According to transition-state theory on optB88-vdW//r2SCAN+rVV10, the reaction O-H* + MoO2Cl2 → O-MoO2Cl* + HCl at a full inhibitor layer of dichlorodimethylsilane (bound by SiMe2Cl2 + H* → SiC2H6Cl* + HCl; 3.6 per nm²), less one molecule per cell, on a-Al2O3 with a surface OH coverage of 7.2 per nm² (at a gas pressure of 10 Pa, in a 1.11 nm² simulation cell) (remark: not checked against measurements; one patch of a glass that a learned potential made; the slab has a lower form; with estimated vibrations) has a log10(r_net / s⁻¹) per site at 250 °C, competing reactions neglected of -6.5, a log10(r_net / s⁻¹) per site at 400 °C, competing reactions neglected of -5.3 and a log10(r_net / s⁻¹) per site at 550 °C, competing reactions neglected of -4.5.